Q: What does DFT-r2SCAN give for the 193Ir Mössbauer spectrum of Fe<sub>2</sub>Co<sub>3</sub>Ir<sub>4</sub> (No. 12)?
A: The mean IS (vs. metallic Ir) is 0.59 mm/s.

Task: estimate the DFT-r2SCAN result for Ba<sub>3</sub>GeO<sub>5</sub> (No. 160).
Answer: band gap pressure coefficient 18.3 meV/GPa, calculated volume deformation potential of the band gap a<sub>V</sub> -1.38 eV, calculated dE_g^dir/d ln V -1.38 eV and bulk modulus −V(∂P/∂V) 75.1 GPa

Q: What does r2SCAN+rVV10 give for Mg<sub>2</sub>CdZnSe<sub>4</sub> (No. 121)?
A: The ⟨V<sub>Bader</sub>⟩(Mg) is 6.8 Å^3, the ⟨V<sub>Bader</sub>⟩(Cd) is 21.9 Å^3, the ⟨V<sub>Bader</sub>⟩(Zn) is 14.7 Å^3 and the ⟨V<sub>Bader</sub>⟩(Se) is 38.7 Å^3.

Task: estimate the r2SCAN+rVV10 shifted to the HSE06 gap result for Tl<sub>2</sub>ScNpSe<sub>4</sub> (No. 10).
Answer: index of refraction along b at a wavelength of 589 nm 3.06, refractive index n for 589 nm light polarised nearly normal to the b–c plane 3.00 and n at 589 nm along the indicatrix axis 6° from the crystallographic c axis 3.29

Task: estimate the r2SCAN+rVV10 result for CsLuP<sub>2</sub>Se<sub>7</sub> (No. 5).
Answer: volumetric mass density 4.66 g/cc

Q: What does DFT-r2SCAN give for YSbO<sub>4</sub> (No. 14)?
A: The energy offset between the first and second valence bands is 0.00 eV.

Task: estimate the r2SCAN shifted to the HSE06 gap + SOC result for Na<sub>2</sub>UO<sub>2</sub>Se<sub>2</sub> (No. 12).
Answer: long-wavelength refractive index 2.37, high-frequency dielectric constant ε<sub>∞</sub> 5.59, real part of the complex refractive index at 589 nm 2.83, double refraction at long wavelengths 0.577, birefringence Δn at 589 nm 0.960 and direct absorption onset at α = 1 μm⁻¹ 1.77 eV

Task: estimate the DFT-r2SCAN result for the 119Sn Mössbauer spectrum of HfCu<sub>4</sub>Sn (No. 216).
Answer: Sn isomer shift δ (vs. CaSnO<sub>3</sub> or SnO<sub>2</sub>) 1.50 mm/s and Mössbauer quadrupole splitting of tin 0.00 mm/s